| formula | symmetry | case | theory | remark | result | measured |
|---|---|---|---|---|---|---|
| trigonal ScGe₂SbTe₅ | P3m1 | neutral V_Te (next to 3 Sc), supercell size: 36 atoms, reference: pure elements | DFT (PBE) | doubtful: it includes the strain energy of another functional's geometry | formation enthalpy 2.97 eV | - |
| trigonal Sn₂Ge₃Si₇ | P3m1 | - | r2SCAN meta-GGA | - | lattice parameter a 3.995 Å; c-axis lattice parameter 19.92 Å | - |
| hexagonal WTaS₄ | P-6m2 | vanadium-on-Ta substitution, 1 out of 4 | PBE+D3(BJ) | - | near-Fermi-level density of states (DOS, window half-width ≈ 0.4 eV) 0.316 states/eV per atom; electron spin polarization in an energy window around E_F -6.86 %; total spin magnetic moment of the cell 1.483 Bohr magnetons; highest spin moment of any atom 0.827 Bohr magnetons | - |
| (110) cubic cesium lithium chromate surface | F-43m | film 11.6 angstroms in thickness | DFT (PBE) | doubtful | avg. NN distance r_NN 1.879 Å; film thickness t from the outermost nuclear positions 10.41 Å; shortest interatomic distance 1.623 Å | - |
| Li2TiO3 | Immm | neutral Ti vacancy, 30-atom cell, from the pure elements | DFT (PBEsol) | - | formation enthalpy 14.78 eV | - |
| triclinic In₂Na₁₀Se₃S₅ | P1 | - | vdW-DF-cx | - | volume 24.8 Å3/atom | - |
| (10-10) vanadium aluminum carbide MAX phase surface | - | film 5.0 angstroms in thickness | DFT (PBEsol) | - | avg. NN distance r_NN 2.142 Å; film thickness t from the outermost nuclear positions 6.222 Å; shortest interatomic distance 1.977 Å | - |
| 4H-silver | P6₃/mmc | Pt_Ag (site 2 of 2), 25% Pt-doped | r2SCAN meta-GGA | - | near-Fermi-level density of states (DOS, window half-width ≈ 0.4 eV) 0.326 states/eV per atom | - |
| (11-20) trigonal In₃NPAs surface | P3m1 | film 7.9 angstroms in thickness | DFT-LDA | - | CBM depth below vacuum 4.72 eV | - |
| CoAl7 | P-6m2 | neutral Al vacancy (site 1 of 4), 32-atom cell | DFT (PBEsol) | doubtful | total spin magnetic moment of the cell 2.409 Bohr magnetons | - |
| monoclinic ZnMg₄O₅ | C2/m | neutral V_O (next to 4 Mg and 2 Zn), supercell size: 30 atoms, reference: pure elements | vdW-DF | doubtful: it includes the strain energy of another functional's geometry | formation enthalpy 5.91 eV | - |
| (001) cubic europium sulfide surface | Fm-3m | film 11.4 angstroms in thickness | DFT (PBEsol) | - | E_vac − E_F 2.59 eV | EuS (cubic, Fm-3m): work function 3.3 eV |